{"formula": "α-cristobalite SiO2(101) with 4.9 Si-CH3 per nm²", "case": "etch step (*O)3Si(CH3) + HCl(g) → (*O)3SiCl + CH4(g) (HCl replacing CH3), 1.63 nm² surface cell", "xc": "rev-vdW-DF2//r2SCAN+rVV10", "remark": "r2SCAN+rVV10 missed its lab check on barriers", "activation energy from the adsorbed state [eV]": 1.93, "relative TS energy (separated reactants = 0) [eV]": 1.61, "backward barrier from the surface-bound products [eV]": 2.72, "ΔE_overall (maximum of later-state minus earlier-state energy, incl. desorption) [eV]": 1.93}
{"formula": "bond scission of adsorbed CH3CNHCH that gives CH3CNHC* and H* on rhodium (111)", "xc": "rev-vdW-DF2", "remark": "not checked against measurements", "ΔE_r (each adsorbed species calculated separately) [eV]": 0.16}
{"formula": "amorphous oxide with a metal composition of In:Ga:Zn = 4:1:1", "case": "O atom (bonded to 2 In and 1 Ga; to 2 In, 1 Ga and 1 Zn without the defect; 3.49 Å from the defect) at interstitial H (charge -1; as a hydroxyl; nearest metals Ga at 2.3 Å, In at 2.4 Å, In at 2.6 Å, Zn at 2.7 Å and In at 2.7 Å)", "xc": "r2SCAN", "remark": "such values missed their lab check; a learned potential made the glass; metals trap two of the electrons, and in HSE06 such forms are almost never as stable as charge +1", "¹⁷O quadrupolar coupling constant C_Q [MHz]": 4.30, "EFG tensor asymmetry": 0.35}
{"formula": "amorphous phase of Si2N2O", "case": "reaction Si-O + H2O → Si-OH + H-O of one molecule with one Si-O bond, TS, one site selected for a low TS, site geometry: d(Si–O) = 1.63 Å, ∠Si–O–Si = 120°, neighbors: 3 O + 1 N (attacked Si), 2 Si (leaving O)", "xc": "r2SCAN+rVV10", "remark": "a learned potential made the glass; the attacked bond doesn't fully break", "net atomic charge on the attacked Si (Bader) [e]": 3.21, "Bader charge of the leaving oxygen [e]": -1.57, "Bader charge on the O atom of the molecule [e]": -1.39, "Bader effective charge of the H atom that undergoes transfer [e]": 0.66}
{"formula": "SiMe4 adsorbed on Ir(111), with a quarter layer of O in fcc hollows (2×2)", "case": "coverage 0.98 per nm², intact", "xc": "rev-vdW-DF2", "remark": "not checked against measurements", "E_ads (negative for stable adsorption) [eV]": -0.57}
{"formula": "B at the bcc Mo Σ5 (210)[001] symmetric tilt GB", "case": "1 solute atom per 0.89 nm²", "xc": "PBEsol", "remark": "only its sign in r2SCAN was checked against measurements", "Rice-Wang change in work of separation per solute atom, solute at its most stable site on either fracture surface (negative if embrittling) [eV]": 0.32}
{"formula": "non-crystalline In-Ga oxide of metal composition In:Ga = 3:1", "case": "random O atom, without defects", "xc": "LAK with a full core hole on r2SCAN geometries", "remark": "such values missed their lab check; a learned potential made the glass", "site-to-site variation (1σ) in the O K-edge XAS centroid energy across 32 sites [eV]": 0.26, "spectral centroid E_c of the O K-edge absorption over 528–548 eV at 1 eV broadening, calibrated using the measured ZnO peak and averaged over the 8 sites with 2 In + 1 Ga coordination [eV]": 538.36, "mean O K-edge centroid energy for O bonded to 3 In (6 sites, 528–548 eV window, 1 eV broadening, calibrated against the experimental ZnO peak) [eV]": 538.11, "spectral centroid E_c of the O K-edge absorption over 528–548 eV at 1 eV broadening, calibrated using the measured ZnO peak and averaged over the 5 sites with 3 In + 1 Ga coordination [eV]": 538.30, "mean O K-edge centroid energy for O bonded to 4 In (6 sites, 528–548 eV window, 1 eV broadening, calibrated against the experimental ZnO peak) [eV]": 538.29, "spectral centroid E_c of the O K-edge absorption over 528–548 eV at 1 eV broadening, calibrated using the measured ZnO peak and averaged over the 6 sites with 1 In + 2 Ga coordination [eV]": 538.51}
{"formula": "adsorbed W(CO)6 on a fluorinated monoclinic ZrO2 (-111) surface carrying 18.0 F atoms per nm²", "case": "adsorbed as the whole molecule, 0.75 per square nanometre", "xc": "r2SCAN+rVV10", "remark": "the surface is metastable, as it has a lower form; a bond of the surface opens", "shortest O_ads–Zr_surf bond distance [Å]": 2.48, "largest adsorption-induced change in W-C bond length [Å]": -0.054, "largest adsorption-induced change in C-O bond length [Å]": 0.021}
{"formula": "an adatom of Si on free-standing monolayer 2H-WS2", "xc": "r2SCAN+rVV10", "remark": "the carrier is lower when delocalised; such values missed their lab check", "trap level E_t − E_v (0/-1) [eV]": 2.38, "trap depth E_c − E_t (0/-1) [eV]": -0.40, "vacuum-referenced (0/-1) charge transition level [eV]": -3.57}
{"formula": "fluorine-terminated silicon (111) with one Si-F bond per top-layer atom", "case": "etch step (*Si)3SiF + MeOH(g) → (*Si)3Si(OCH3) + HF(g) (MeOH replacing F), 1.15 nm² surface cell", "xc": "transition-state theory on HSE06-D3(BJ)//r2SCAN+rVV10 with a ωB97M-V cluster correction", "remark": "r2SCAN+rVV10 missed its lab check on barriers", "common logarithm of the rate in s⁻¹ per empty site for crossing the barrier from the gas at 1 Torr and 25 °C": -9.1, "common logarithm of the rate in s⁻¹ per empty site for crossing the barrier from the gas at 1 Torr and 250 °C": -4.7, "common logarithm of the rate in s⁻¹ per empty site for crossing the barrier from the gas at 1 Torr and 600 °C": -2.3, "decadic logarithm of the barrier-crossing rate constant in s⁻¹ from the adsorbed state at 25 °C": -1.8, "decadic logarithm of the barrier-crossing rate constant in s⁻¹ from the adsorbed state at 250 °C": 4.3, "decadic logarithm of the barrier-crossing rate constant in s⁻¹ from the adsorbed state at 600 °C": 7.5}
{"formula": "amorphous HfO2 bearing 6.7 fluorine atoms per square nanometer", "case": "reaction F* + SiMe3(NMe2) → NMe2* + SiMe3F (SiMe3(NMe2) = (dimethylamino)trimethylsilane), lateral cell area 1.19 nm², under 10 Pa of gas", "xc": "transition-state theory on HSE06-D3(BJ)//r2SCAN+rVV10", "remark": "r2SCAN+rVV10 missed its lab check on sticking probabilities; one patch of a glass that a learned potential made; the slab has a lower form", "log₁₀ of the net reaction rate per surface site (s⁻¹) at 150 °C, side reactions ignored": -8.0, "log₁₀ of the net reaction rate per surface site (s⁻¹) at 250 °C, side reactions ignored": -4.5, "log₁₀ of the net reaction rate per surface site (s⁻¹) at 350 °C, side reactions ignored": -4.0, "log₁₀ of the net reaction rate per surface site (s⁻¹) at 450 °C, side reactions ignored": -3.8}
{"formula": "clean Mo(110) vs. amorphous SiO2 with 4.1 OH/nm²", "case": "initial uptake of bis(ethylbenzene)molybdenum after the inhibitor aniline (100 Pa; a full layer wherever it stays), 10 Pa precursor partial pressure", "xc": "transition-state theory on optB88-vdW//r2SCAN+rVV10 (no better than guessing on published processes)", "remark": "r2SCAN+rVV10 missed its lab check on sticking probabilities; first steps on ideal surfaces, not a film's selectivity; one patch of a glass that a learned potential made; the limits are for a further step that takes 1 s or no time; the slab has a lower form; this approach missed its lab check on selectivity; uptake on Mo(110) is rough; uptake on SiO2 is rough", "lower bound on the orders of magnitude by which uptake is faster on Mo(110) than on SiO2 at 150 °C": -20.0, "lower bound on the orders of magnitude by which uptake is faster on Mo(110) than on SiO2 at 250 °C": -15.3, "lower bound on the orders of magnitude by which uptake is faster on Mo(110) than on SiO2 at 350 °C": -12.9, "upper end of the range of log10(rate on Mo(110) / rate on SiO2) for uptake at 150 °C": -16.8, "upper end of the range of log10(rate on Mo(110) / rate on SiO2) for uptake at 250 °C": -11.0, "upper end of the range of log10(rate on Mo(110) / rate on SiO2) for uptake at 350 °C": -7.1}
{"formula": "α-Al2O3", "sg": "R-3c", "case": "La on Al's site, charge +2, spin 1, about C1 symmetry, nucleus: O with 3 Al at 1.87 to 1.95 Å, 1 O at 2.10 Å and 1 La at 2.23 Å, 2.1 Å from the atom with the most spin", "xc": "PBEsol on HSE06 geometries", "isotropic hyperfine parameter a for ¹⁷O [MHz]": -24.3, "¹⁷O anisotropic HFCC A_aniso (A∥ = A_iso + 2A_aniso) [MHz]": -25.9, "oxygen-17 quadrupole coupling constant (QCC) [MHz]": -3.89, "spin density integrated over the atom's Voronoi cell [electrons]": 0.316}
{"formula": "aqueous cleavage of the Si-F bond of Si(OSiH3)(OH)2-F (a cluster model of fluorinated SiO2) by water", "case": "microsolvated by 3 additional waters, in pure water, associative channel", "xc": "PBE0-D3(BJ)/SMD//B3LYP-D4", "remark": "this method missed its lab check", "ΔG(separated reactants → product complex) at 25 °C [kJ mol⁻¹]": 20.2}
{"formula": "the gas-phase dissociation CoCl2(NMe3) → CoCl(NMe3) + Cl", "xc": "r2SCAN-D4//ωB97X-D3(BJ)", "remark": "not checked against measurements", "BDE at 0 K [eV]": 3.78}
{"formula": "pair of neutral Y and Ag atoms in vacuum", "case": "lowest electronic state obtained, classical binary collision, repulsive part of the potential only, energy in the centre-of-mass frame", "xc": "scalar-relativistic PBE0", "remark": "not checked against measurements", "elastic momentum-transfer cross section Q_m at 100 eV [Å²]": 4.79, "elastic momentum-transfer cross section Q_m at 300 eV [Å²]": 3.08, "elastic momentum-transfer cross section Q_m at 1000 eV [Å²]": 1.78, "elastic momentum-transfer cross section Q_m at 3000 eV [Å²]": 0.941}
{"formula": "In2O3 (amorphous)", "case": "O atom (bonded to 4 In at 2.06 to 2.27 Å), melt-quench model no. 3, without defects", "xc": "LAK on r2SCAN geometries", "remark": "such values missed their lab check; a learned potential made the glass", "¹⁷O quadrupolar coupling constant C_Q [MHz]": 2.14}
{"formula": "a parallel bilayer of HfS2 on GaS in AbbA CaB stacking", "case": "sites lettered from the bottom, anions in capitals, strained to a common lattice", "xc": "optB86b-vdW", "remark": "not checked against measurements", "ΔV (top vacuum − bottom vacuum) [mV]": 33.7, "interlayer shear phonon frequency with the layers treated as rigid [cm^-1]": 13.0, "layer-breathing phonon frequency with the layers treated as rigid [cm^-1]": 30.4}
{"formula": "bare monoclinic WO3(001)", "case": "ordered monolayer of the amine C6H7N (R-NH2 → RNH2*, R = phenyl), 1.84 molecules per nm², 1 per cell", "xc": "optB88-vdW on rev-vdW-DF2 geometries", "remark": "not checked against measurements", "average reaction energy per adsorbate (uncoated surface and gas as reference, negative = favourable) [eV]": -1.71}
{"formula": "Bi2Ge3Te6", "sg": "R3m", "case": "relaxed using the r2SCAN functional", "xc": "HSE06 + Boltzmann transport with a constant mean free path", "remark": "not checked against measurements; without dispersion, so weakly bound layers or chains may lie too far apart; its Fermi surface is small, so slight doping could change this greatly; it has a gap, or nearly one, in some functional, so may be no metal; this method found a gap on its coarse mesh, which may be false", "orbital MR (B ⊥ I, Bλ = 100 T nm, three-axis average) [%]": 5.7, "orbital MR (B ⊥ I, Bλ = 1000 T nm, three-axis average) [%]": 160, "longitudinal orbital magnetoresistance Δρ/ρ at Bℓ = 100 T nm, averaged over three axes [%]": 1.9, "longitudinal orbital magnetoresistance Δρ/ρ at Bℓ = 1000 T nm, averaged over three axes [%]": 26}
{"formula": "Si2Ta", "sg": "P6222", "case": "Si substituting for Ta in an off-center position", "xc": "RPBE + defect scattering theory", "remark": "not checked against measurements", "Tr(Δρ_0)/(3c) (c → 0) [μΩ cm per at.%]": 62.4}
{"formula": "Janus MoSSe (S-Mo-Se from bottom to top) on monolayer WSe2 with AbA CaC stacking", "case": "stacking notation starts at the bottom, capitals mark anions, common in-plane lattice imposed on the layers", "xc": "LDA", "remark": "not checked against measurements", "relative energy with respect to AbA BcB stacking [meV per unit cell]": 11.81, "perpendicular distance between facing atomic planes of neighbouring layers [Å]": 2.987, "ΔV (top vacuum − bottom vacuum) [mV]": 630.4, "interlayer shear phonon frequency with the layers treated as rigid [cm^-1]": 18.3, "layer-breathing phonon frequency with the layers treated as rigid [cm^-1]": 30.0}
{"formula": "InGaZnO4 (amorphous)", "case": "O atom (bonded to 1 In and 2 Ga; 2.65 Å from the defect) at an O vacancy (charge 0; the missing O was bonded to 2 In, 1 Ga and 1 Zn; nearest metals In at 1.8 Å, Zn at 1.9 Å, Ga at 2.2 Å, In at 2.7 Å and Zn at 3.2 Å)", "xc": "LAK on r2SCAN geometries", "remark": "such values missed their lab check; a learned potential made the glass", "¹⁷O quadrupolar coupling constant C_Q [MHz]": 5.58}
{"formula": "HfCl4 adsorbed on a β-Si3N4(0001) surface terminated with 6.0 NH2 nm⁻² and 6.0 NH nm⁻²", "case": "adsorbed as the whole molecule, 0.67 per square nanometre", "xc": "r2SCAN+rVV10", "shortest Hf_ads–N_surf bond distance [Å]": 2.34, "N-H(surf)···Cl hydrogen bond length (shortest, H···Cl) [Å]": 2.56, "largest adsorption-induced change in Hf-Cl bond length [Å]": 0.057}
{"formula": "amorphous phase of TiO2", "case": "reaction Ti-O + NH3 → Ti-NH2 + H-O of one molecule with one Ti-O bond, one site chosen for a low-lying TS, d(Ti–O) = 1.78 Å, ∠Ti–O–Ti = 131°, 5 O on the attacked Ti, 2 Ti on the leaving O", "xc": "r2SCAN+rVV10", "remark": "not checked against measurements; a learned potential made the glass; the search is unsure in glasses with a metal", "reactant complex energy with respect to the isolated molecule and the empty glass [eV]": -0.60}
{"formula": "CaSi", "sg": "Cmcm", "case": "point defect Cl_i", "xc": "LAK + defect scattering theory", "remark": "not checked against measurements", "Tr(Δρ_0)/(3c) (c → 0) [μΩ cm per at.%]": 23.5}
{"formula": "CuAl2", "sg": "I4/mcm", "case": "free-standing 0.57 nm thick (110) film, 5 atomic layers, both faces Al-terminated and cut 1.35 Å above the next Al layer", "xc": "PBEsol on rescaled r2SCAN geometries", "remark": "not checked against measurements", "energy ΔE above the bulk crystal at T = 0 K with Al metal as the reservoir for atoms in excess of stoichiometry [eV/atom]": 0.374, "excess energy per unit nominal surface area at 0 K with metallic aluminum as the reference for surplus atoms [J/m^2]": 1.17}
{"formula": "L12 MgAg3", "sg": "Pm-3m", "case": "r2SCAN structure", "xc": "PBEsol + Boltzmann transport with a constant relaxation time", "remark": "the same calculation in r2SCAN missed its lab check on Hall coefficients for a constant mean free path", "weak-field ordinary Hall coefficient at 295 K [×10⁻¹⁰ m³/C]": -0.406}
{"formula": "single WS2 sheet placed on a single polar sheet of CuGaP2Se6", "case": "2×2/1×1 stacking, polar layer strained to match, polarization pointing toward WS2 on its Cu side", "xc": "optB86b-vdW", "remark": "not checked against measurements", "valence band maximum of WS2 relative to that of the polar layer [eV]": -0.285, "E_VBM(WS2) − E_vac(below the polar layer) [eV]": -6.135, "conduction-band offset (CBO) of WS2 with respect to the polar layer [eV]": 0.648, "E_CBM(WS2) − E_vac(below the polar layer) [eV]": -4.234}
{"formula": "non-crystalline Ga-Zn oxide of metal composition Ga:Zn = 1:2", "case": "H atom (neighbours Ga at 1.64 Å (which has 3 O), Zn at 1.78 Å (3 O); nearest O at 2.77 and 2.78 Å) at an O vacancy holding two H (charge 0; as two H on metals; the missing O was bonded to 2 Ga and 1 Zn; nearest metals Ga at 1.8 Å, Zn at 2.0 Å, Zn at 2.5 Å, Zn at 2.6 Å and Zn at 3.5 Å)", "xc": "LAK on r2SCAN geometries", "remark": "such values missed their lab check, which had only other elements; a learned potential made the glass; includes a lasting rearrangement of the glass", "NQCC C_Q for ²H [MHz]": 0.056, "EFG tensor asymmetry": 0.62}
{"formula": "NiF2 in its bulk form", "sg": "P42/mnm", "case": "etch reaction NiF2(s) + CH4(g) → NiF(CH3)(g) + HF(g)", "xc": "ωB97M-V//r2SCAN+rVV10", "remark": "only r2SCAN+rVV10 has a lab check's verdict", "energy of the overall reaction per atom removed [eV]": 4.73}
{"formula": "oxygen vacancy in Mo(110)/amorphous Al2O3/Mo(110) capacitor stack", "case": "within the amorphous Al2O3 layer, d = 7.3 Å from the electrode's outermost plane, interface 2, 3 Al neighbours, 8.9×10¹³ cm^-2", "xc": "LAK", "remark": "one site in one model; unstable Bader basins", "number of electrons transferred from the defect to the electrode (Bader)": -0.03}